formula; space group; case; method; remark; result
α-cristobalite SiO2 (101) with silanol number αOH = 4.9 nm⁻² (single silanols); -; "N atom (in C6H19GaHfN3O2; bonded to 2 C and Hf; one of 3 alike) of the adsorbed product of the step Ga-O-H* + Hf(NMe2)4 → Ga-O-Hf(NMe2)3* + HNMe2 (earlier: GaMe3 binds at O-H and loses Me as CH4, then H2O replaces the grafted group's Me with OH, releasing CH4 (twice)), coverage 0.61 per nm²"; HSE06 ΔSCF on r²SCAN+rVV10 geometries; "its lab check passed, but had no case like this; the product may have lower forms"; EB(N 1s) (adsorbate-free surface E_vac = 0, calibrated to one experimental line) 403.34 eV
AlN(0001) with 3/4 ML NH2 and 1/4 ML NH3 on the top-layer Al atoms; -; aniline adsorbed, 1.00 nm² cell; optB88-vdW//r²SCAN+rVV10; "not checked against measurements; the polar slab has an unscreened field"; molecular adsorption energy (negative if bound) -0.74 eV
reaction of the adsorbed tetramethylethylenediamine complex Co(tmeda)Cl2 with adsorbed AlCl2 to yield the adsorbates Co(tmeda)Cl and AlCl3 on CoAl(110) terminated by aluminum and cobalt; -; tmeda: tetramethylethylenediamine; harmonic transition-state theory on r²SCAN+rVV10//rev-vdW-DF2; "the same calculation in rev-vdW-DF2 missed its lab check on barriers; the energy of spin polarization is rev-vdW-DF2's; a lower minimum than the products' lies just after the saddle; only an estimate, as no saddle converged; the slab's lower magnetic state isn't used"; common logarithm of the rate constant of the back reaction in s⁻¹ per site, at 300 °C and unit coverages 8.3
C9H6NO monoanion in an aqueous medium; -; "singlet; ligand, in any protonation state: 8-hydroxyquinolinate"; ωB97M-V/SMD//B3LYP-D4 with no outer waters; -; IAO partial charge of the most negatively charged donor atom -0.83 e
the reaction RhH(PF3)4(g) + SiH3N(CH3)2(g) → RhSi(s) + 4 PF3(g) + CH3NCH2(g) + 5/2 H2(g); -; -; RPBE//rev-vdW-DF2; this method missed its lab check, putting depositions too far uphill; "ΔE_rxn (electronic) 1.15 eV; reaction free energy ΔG(T = 200 °C, pi = 1 bar for each gas) -3.03 eV; reaction free energy ΔG(T = 300 °C, pi = 1 bar for each gas) -3.79 eV; reaction free energy ΔG(T = 400 °C, pi = 1 bar for each gas) -4.55 eV"
vapor-phase ligand metathesis of Nb(CH3)3Cl2 with Si2H6 giving NbH(CH3)2Cl2 and CH3SiH2SiH3; -; -; ωB97M-V//ωB97X-D3(BJ); not checked against measurements; "enthalpy of reaction at 298 K -8.4 kJ/mol; Gibbs free energy change for the reaction at 100 °C and 1 bar -16.7 kJ/mol; Gibbs free energy change for the reaction at 200 °C and 1 bar -19.2 kJ/mol; Gibbs free energy change for the reaction at 300 °C and 1 bar -21.7 kJ/mol; Gibbs free energy change for the reaction at 400 °C and 1 bar -24.2 kJ/mol"
a-InGaZnO4 obtained at a quenching rate of 270 K ps⁻¹; -; "O atom (of a hydroxyl; neighbours Zn at 2.03 Å (which has 4 O), Zn at 2.07 Å (4 O), In at 2.33 Å (6 O); H at 0.965 Å; 0.97 Å from the defect) at interstitial H (charge +1; as a hydroxyl; nearest metals Zn at 2.6 Å, Zn at 2.6 Å, Zn at 2.7 Å, In at 2.9 Å and Ga at 3.1 Å)"; HSE06 on r²SCAN geometries; "such values missed their lab check; a learned potential made the glass"; "C_Q (e²qQ/h) of ¹⁷O -7.03 MHz; asymmetry parameter of the nuclear quadrupole interaction 0.39"
WN; Pm-3m; Zn on N's site; PBEsol on r²SCAN geometries; not checked against measurements; solution energy of Zn relative to bulk Zn and N2 3.42 eV
Si; -; substitutional chromium, charge 0, spin 1, about Td symmetry, nucleus: Cr with 4 Si at 2.44 to 2.45 Å, part of the defect and with the most spin; HSE06; "transition-metal guests' couplings missed their lab check; may be spin-contaminated; the orbital term is left out, and may be large"; "⁵³Cr principal hyperfine coupling constant (smallest in magnitude) 10.2 MHz; intermediate-magnitude principal value of the ⁵³Cr hyperfine tensor 10.2 MHz; largest-magnitude principal value of the ⁵³Cr hyperfine tensor 10.2 MHz; core-polarization contribution to the ⁵³Cr isotropic hyperfine constant 95.1 MHz"
ferroelectric orthorhombic HfO2; -; interstitial oxygen, charge -1, spin 1/2, about C1 symmetry, nucleus: O with 3 Hf at 2.05 to 2.14 Å, 2.48 Å from the atom with the most spin; HSE06; "this charge is never the stable one; the electron may be partly the host's own"; net p-electron spin within the atom's projector augmented-wave sphere 0.025 electrons
amorphous Ga2O3; -; "Ga atom (neighbours O at 1.85, 1.92, 1.93, 1.95 and 1.97 Å; nearest metal Ga at 2.84 Å; 5.08 Å from the defect) at an O vacancy (charge +1; the missing O was bonded to 4 Ga; nearest metals Ga at 1.8 Å, Ga at 2.2 Å, Ga at 2.2 Å, Ga at 2.3 Å and Ga at 3.4 Å)"; r2SCAN; "a learned potential made the glass; this form is never the stable one in HSE06"; "integrated s spin density within the atom's PAW sphere 0.003 electrons; α minus β p-electron population in the atom's PAW sphere 0.003 electrons; d spin density integrated over the atom's PAW sphere 0.001 electrons"
thermal Ru ALD on Ru(0001) with Ru(MeCp)2 as precursor and N2H4 as the subsequent co-reactant; -; doses: 10 Pa for 2 s then 100 Pa for 10 s, with 5 s purges; a mean-field microkinetic model on RPBE//rev-vdW-DF2 (worse than guessing on published processes); "this model missed its lab check; the model has no sink for the precursor's carbon, so any that stays limits growth; no growth of Ru; that may be false, as this functional puts deposition too far uphill"; "net growth per cycle (GPC) of Ru at 100 °C 0.00 atoms/nm²; net growth per cycle (GPC) of Ru at 200 °C 0.00 atoms/nm²; net growth per cycle (GPC) of Ru at 300 °C 0.00 atoms/nm²; net growth per cycle (GPC) of Ru at 400 °C 0.00 atoms/nm²"
ligand-exchange reaction HfCl4 + Al(N(CH3)2)3 → Hf(N(CH3)2)Cl3 + Al(N(CH3)2)2Cl in the gas phase; -; -; ωB97X-D3(BJ); -; "ΔrS(298 K, 1 bar) 35.2 J/(mol K); zero-point energy difference (products minus reactants) 0.3 kJ/mol"
gas-phase dissociation SnMe(NMe2)3⁺ → SnMe(NMe2)2⁺ + NMe2; -; -; ωB97M-V//ωB97X-D3(BJ); not checked against measurements; fragmentation energy at 0 K 1.59 eV
bixbyite In2O3; -; interstitial fluorine atom, charge 0, spin 1/2, about C1 symmetry, nucleus: F with 2 In at 2.12 to 2.17 Å and 1 O at 2.26 Å, part of the defect, 2.26 Å from the atom with the most spin; HSE06; in a test radical the isotropic part was over 25% off the all-electron value; "¹⁹F isotropic hyperfine interaction A_iso 153 MHz; anisotropic ¹⁹F hyperfine constant b (A∥ = a + 2b) 152 MHz"
organosilicate glass (SiCOH) with one methyl group to each Si (modelled as Si22C22O33H66); -; reaction Si-O + H2 → Si-H + H-O of one molecule with one Si-O bond, at one 1.63 Å bond picked as typical, with the attacked Si bonded to 3 O and 1 C, and the leaving O to 2 Si at an angle of 133° to the bond; rev-vdW-DF2 on r²SCAN+rVV10 geometries; "the same calculation in r2SCAN+rVV10 missed its lab check on reaction energies; the glass is a bond-switching model"; overall reaction energy from the free gas molecule and guest-free glass to the product (negative if downhill) 1.14 eV
NH2⁻ + Mg DEA channel of gaseous Mg(NH2); -; -; CCSD(T)//ωB97X-D3(BJ); not checked against measurements; reaction threshold energy from thermochemistry at 0 K 1.21 eV
gas-phase reaction AsH2(tBu) → AsH + isobutane; -; -; PBE0-D3(BJ); -; "size of the imaginary frequency along the reaction coordinate at the transition state 363 cm⁻¹; TS As-H bond distance (cleaving bond) 1.609 Å; TS As-C bond distance (cleaving bond) 2.417 Å; length of the incipient C-H bond at the first-order saddle point 1.317 Å"
non-crystalline In-Ga oxide of metal composition In:Ga = 3:1; -; "In atom (neighbours O at 2.04, 2.04, 2.06 and 2.20 Å; nearest metal Ga at 3.20 Å; 2.06 Å from the defect) at an O vacancy (charge +1; the missing O was bonded to 3 In and 1 Ga; nearest metals Ga at 1.9 Å, In at 2.1 Å, In at 2.4 Å, In at 2.5 Å and In at 3.7 Å)"; LAK on r²SCAN geometries; "a learned potential made the glass; this form is never the stable one in HSE06"; "integrated s spin density within the atom's PAW sphere 0.012 electrons; α minus β p-electron population in the atom's PAW sphere 0.021 electrons; d spin density integrated over the atom's PAW sphere 0.012 electrons"
bare W(110) slab; -; reaction SiH(NMe2)3 → SiH(NMe2)2* + NMe2* (SiH(NMe2)3 = tris(dimethylamino)silane), 1.13 nm² cell; rev-vdW-DF2//r²SCAN+rVV10; not checked against measurements; ΔE, separated reactants → adsorbed products -2.99 eV
amorphous InGaZnO_x (In/Ga/Zn molar ratio 1/1/4); -; "O atom (bonded to 1 In and 3 Zn; 3.59 Å from the defect) at an O vacancy holding one H (charge -1; as H on metal; the missing O was bonded to 1 In, 1 Ga and 1 Zn; nearest metals Ga at 2.0 Å, In at 2.1 Å, Zn at 2.4 Å, In at 3.2 Å and Zn at 3.5 Å)"; LAK on r²SCAN geometries; "such values missed their lab check; a learned potential made the glass; it may ionize in a larger cell; metals trap two of the electrons, and in HSE06 such forms are almost never as stable as charge +1"; C_Q (e²qQ/h) of ¹⁷O -2.23 MHz
gaseous Sc(MeCp)⁺; -; doublet, cation of: (methylcyclopentadienyl)scandium; ωB97X-D3(BJ); -; ZPVE 3.051 eV
amorphous In-Ga-Zn oxide (In:Ga:Zn = 5:1:3); -; "O atom (neighbours Ga at 1.84 Å (which has 4 O), Ga at 1.91 Å (3 O), In at 2.16 Å (6 O); 3.09 Å from the defect) at an O vacancy (charge 0; the missing O was bonded to 2 In, 1 Ga and 1 Zn; nearest metals Ga at 1.7 Å, Zn at 1.7 Å, In at 2.5 Å, In at 3.0 Å and Ga at 3.5 Å)"; HSE06 ΔSCF on r²SCAN geometries; "not checked against measurements; a learned potential made the glass"; O 1s core-level shift (CLS) from the mean O binding energy in the pristine film -0.25 eV
bare Cu(111) slab; -; tetrakis(dimethylamido)molybdenum adsorbed, 0.88 nm² cell; r²SCAN+rVV10; crowded by its periodic images; molecular adsorption energy (negative if bound) -1.84 eV
gas-phase reaction SnH3(NEtMe) → SnH3 + NEtMe; -; -; a collision-limit estimate on PBE0-D3(BJ); not checked against measurements; "log10 of an upper bound on the high-pressure rate constant in s⁻¹ at 200 °C -7.2; log10 of an upper bound on the high-pressure rate constant in s⁻¹ at 300 °C -2.8; log10 of an upper bound on the high-pressure rate constant in s⁻¹ at 400 °C 0.4"
amorphous In-Zn oxide (In:Zn = 1:3); -; In atom (bonded to 5 O at 2.11 to 2.16 Å), defect-free, quenched sample 4; HSE06 on r²SCAN geometries; "such values missed their lab check, which had only other elements; a learned potential made the glass"; nuclear quadrupole interaction constant C_Q(¹¹⁵In) 229 MHz
OZn; -; interstitial nitrogen atom, net spin 2 μB at charge +1 and 1 μB at charge 0; HSE06; such values missed their lab check; "structural relaxation energy of the q = +1 state from the atomic positions of the q = 0 state 1.11 eV; Huang–Rhys factor in charge state +1, starting from the geometry of charge state 0 29; effective mode energy in charge state +1, one-dimensional +1/0 configuration coordinate 34 meV; effective mode energy in charge state 0, one-dimensional +1/0 configuration coordinate 37 meV; photoluminescence linewidth at 0 K for recombination of a valence-band hole with the defect in charge state 0 0.48 eV"
the Σ11 (113)[1-10] symmetric tilt grain boundary in fcc Al; -; -; LAK + Landauer transport; the same calculation in r2SCAN missed its lab check; "RA 0.362 fΩ m²; electron reflection coefficient R (mean) 33.8 %; G/A (Landauer) 0.9337 ×10¹⁵ S/m²"
surface step cyclo[CH2CHCHCHCHCHCHCH]* → cyclo[CCHCH2CHCHCHCHCH]* + H* on the Al-terminated θ-CuAl2(001) surface; -; -; r²SCAN+rVV10//rev-vdW-DF2; "the same calculation in rev-vdW-DF2 missed its lab check; the surface itself rearranges"; activation energy from the adsorbed reactant 1.63 eV
a-Si3N4 (4.3 NH2/nm², 4.3 NH/nm²) vs. a-SiO2 (4.1 OH/nm²); -; "initial uptake of HfCl4 after the inhibitor (dimethylamino)trimethylsilane (100 Pa; a layer with a one-molecule gap in each cell wherever it stays), precursor at 10 Pa"; transition-state theory on ωB97M-V//r²SCAN+rVV10 (no better than guessing on published processes); "r2SCAN+rVV10 missed its lab check on sticking probabilities; first steps on ideal surfaces, not a film's selectivity; one patch of a glass that a learned potential made; the slab has a lower form; this approach missed its lab check on selectivity; uptake on Si3N4 may be too high; uptake on SiO2 may be too high"; "log10 of the uptake selectivity for Si3N4 over SiO2 (ratio of rates) at 150 °C 1.3; log10 of the uptake selectivity for Si3N4 over SiO2 (ratio of rates) at 250 °C 1.9"
bare cubic TaN(100), distorted; -; "Si atom (in SiH3; bonded to 3 H, and to 2 Ta of the surface; one of 2 alike) of reacted Si2H6 (split into 2 × SiH3 (on Ta)), coverage 0.65 per nm²"; PBEsol ΔSCF on r²SCAN+rVV10 geometries; "not checked against measurements; the thin slab distorts; the surface is metastable, as it has a lower form; the slab is probably too thin, so it may be 0.4 eV off; other products may be lower"; binding-energy shift ΔEB of the Si 2p3/2 level from that of Si bound to 3 H and one Si in gaseous Si2H6 after addition of the adsorbate-free surface's work function φ -2.98 eV
decomposition of surface-bound cyclo[CH(SiI)CHCHCHCH] to surface cyclopentadienyl and surface SiI on CoSi(100) terminated by both Co and Si; -; -; r²SCAN+rVV10//rev-vdW-DF2; "not checked against measurements; the slab's lower magnetic state isn't used"; ΔE_rxn (species adsorbed separately) 0.28 eV